* Mo((CH3)3CN)2(N(CH3)2)2 adsorbed on Mo(110) precovered with 11.4 Si per nm², 1.75 nm² cell: rev-vdW-DF2 (remark: the surface itself rearranges) shortest Mo–Si bond length between adsorbate and surface 2.43 Å, shortest N–Si bond length between adsorbate and surface 1.75 Å, length of the longest C-C bond within the adsorbed species 1.54 Å, longest intra-adsorbate Mo-N bond length 2.53 Å, longest intra-adsorbate C-N bond length 1.52 Å